DD-PBE0 on HSE06 geometries run on diamond cubic silicon (Fd3̄m), Al_Si–Oᵢ center, charge 0, spin 1/2, about Cs symmetry, nucleus: Si with 4 Si at 2.31 to 2.36 Å, 2.31 Å from the atom with the most spin (remark: this charge is never the stable one; probably depends on the cell's size; sensitive to the k-mesh) finished: N↑ − N↓ in the atom's Voronoi cell = 0.034 electrons
HSE run on m-hafnium oxide, Ta_Hf, charge 0, spin 1/2, about C1 symmetry, nucleus: Hf with 7 O at 2.05 to 2.25 Å, 3.44 Å from the atom with the most spin finished: N↑ − N↓ in the atom's Voronoi cell = 0.008 electrons, atomic d spin population ρd (PAW sphere) = 0.007 electrons
r2SCAN on HSE06 geometries run on quartz (silica) (P3₂21), B_Si–Ge_Si center, charge 0, spin 1/2, about C1 symmetry, nucleus: Si with 4 O at 1.61 to 1.62 Å, 3.92 Å from the atom with the most spin finished: N↑ − N↓ in the atom's Voronoi cell = 0.000 electrons
DD-PBE0 on HSE06 geometries run on 4H-silicon carbide, Vac_Si–Hᵢ center, 4H polytype, charge -2, spin 1/2, on the quasi-cubic site of Si, about C1 symmetry, nucleus: Si with 4 C at 1.83 to 1.90 Å, 1.83 Å from the atom with the most spin, the lower in isotropic coupling's size of 2 such finished: N↑ − N↓ in the atom's Voronoi cell = 0.009 electrons
PBEsol on HSE06 geometries run on β-silicon nitride (P6₃/m), Mn_Si, charge -1, spin 2, about Cs symmetry, nucleus: Mn with 4 N at 1.85 to 1.93 Å, part of the defect and with the most spin finished: N↑ − N↓ in the atom's Voronoi cell = 3.394 electrons
DD-PBE0 on HSE06 geometries run on wurtzite gallium nitride, Fe_Ga–Vac_N center, charge 0, spin 2, about Cs symmetry, nucleus: Fe with 3 N at 1.99 to 2.03 Å, part of the defect and with the most spin finished: N↑ − N↓ in the atom's Voronoi cell = 3.634 electrons